Calculated properties

LDA gives Ga2Sc2YN5 in No. 166 a calculated widest gap in the density of states around E_F of 0.861 eV and a calculated energy separation between the highest filled and lowest empty states of 0.861 eV.